Computed values

| crystal | symmetry | system | theory | remark | γ<sub>surf</sub> [J/m2] |
|---|---|---|---|---|---|
| Li<sub>4</sub>(BH<sub>4</sub>)(NH<sub>2</sub>)<sub>3</sub> | I2<sub>1</sub>3 | (100) surface plane | r²SCAN | - | 0.3 |
| MgTe | P4<sub>2</sub>/mnm | (301) surface plane | r²SCAN | perhaps lowered by a distortion | 0.3 |
| Sc<sub>4</sub>Cu<sub>7</sub>Be | P-3m1 | (20-21) surface plane | r²SCAN | - | 1.7 |
| SnWO4 | P213 | (201) surface | GGA-PBEsol | - | 0.2 |
| Zr<sub>2</sub>Co<sub>5</sub>GeB<sub>2</sub> | P4/mbm | (110) surface plane | r²SCAN | - | 2.1 |
| Li<sub>2</sub>CuAsS<sub>4</sub> | I-4 | (100) surface plane | r²SCAN | - | 0.5 |
| Ni<sub>4</sub>GeSi | Pnma | (114) surface plane, spin-restricted | r²SCAN | - | 1.7 |
| TlGa<sub>9</sub>(OH)<sub>10</sub>F<sub>20</sub> | P-1 | (-211) surface plane | r²SCAN | - | 0.6 |
| Cs<sub>2</sub>(SH)(SeH) | P4<sub>2</sub>/m | (201) surface plane | r2SCAN+rVV10 | - | 0.3 |
| Y3Ge5 | P-62c | (10-10) surface | r²SCAN | - | 0.9 |
| Ti<sub>2</sub>TaMoC<sub>4</sub> | P6<sub>3</sub>/mmc | (10-10) surface plane | r²SCAN | - | 2.4 |
| Be<sub>19</sub>Sn<sub>3</sub>Ge<sub>20</sub>P<sub>38</sub> | P2 | (11-1) surface plane | r²SCAN | - | 1.1 |